monoclinic B₂Al₄PAs₅ (Cm, no. 8) by MACE-MPA-0 (machine-learned potential) -> shear modulus (Hill average) 33.66 GPa, Young's modulus (Hill average) 88.13 GPa, Poisson's ratio (Hill average) 0.309, Vickers hardness (empirical estimate) 5.083 GPa, longitudinal speed of sound in a polycrystal 5.688 km/s, transverse speed of sound in a polycrystal 2.991 km/s
MgO (magnesia) by WC -> shear modulus (Hill average) 124.7 GPa, Young's modulus (Hill average) 290.8 GPa, Poisson's ratio (Hill average) 0.166, longitudinal speed of sound in a polycrystal 9.414 km/s, transverse speed of sound in a polycrystal 5.958 km/s, elastic Debye temperature 920.5 K [experiment: shear modulus 130 GPa, Young's modulus 320 GPa (cubic), Poisson's ratio 0.18 (cubic), longitudinal speed of sound 9.707 km/s (rock salt, 300 K, Hill average of single-crystal elastic constants, ultrasonic pulse), transverse speed of sound 6.04 km/s (isotropic average), Debye temperature 950 K (from elastic constants, approximate value)]
tetragonal SnZrBa₂O₆ (P4/mmm, no. 123) by SevenNet-l3i5 (machine-learned potential) -> shear modulus (Hill average) 88.75 GPa, Young's modulus (Hill average) 221.7 GPa, elastic constant C11 267.1 GPa, elastic constant C12 98.63 GPa, elastic constant C13 81.33 GPa, elastic constant C33 268.1 GPa
YInN2 (P4/mmm) by DFT (PBEsol) -> shear modulus (Hill average) 105.4 GPa, Young's modulus (Hill average) 260.5 GPa, elastic constant C11 316.5 GPa, elastic constant C12 77.62 GPa, elastic constant C13 98.58 GPa, elastic constant C33 296.9 GPa